Simulation summary

Calculations on the initial uptake of tetraisopropoxohafnium with no inhibitor on bare Cu(111) versus AlN(0001), with NH2 on three in four of the top Al atoms and NH3 on the rest (precursor at 10 Pa) with transition-state theory on r2SCAN+rVV10 (no better than guessing on published processes) (remark: this method missed its lab check on sticking probabilities; first steps on ideal surfaces, not a film's selectivity; this approach missed its lab check on selectivity; uptake on AlN may be too low; uptake on Cu(111) may be too high) yield a log10 of the uptake rate on Cu(111) over that on AlN (150 °C) of 4.6, a log10 of the uptake rate on Cu(111) over that on AlN (250 °C) of 5.5 and a log10 of the uptake rate on Cu(111) over that on AlN (350 °C) of 6.1.